{"compound": "Se vacancy decorated with N near the amorphous Al₂O₃/monolayer WSe₂ interface", "system": "1.6 Å from interface 1, on the WSe₂ monolayer side", "method": "HSE06+D3(BJ)", "remark": "one site in one model; includes a wider rearrangement of the stack; this method missed its lab check", "Fermi level at the 0/-1 charge-state crossover, relative to the monolayer WSe₂ VBM [eV]": 0.44}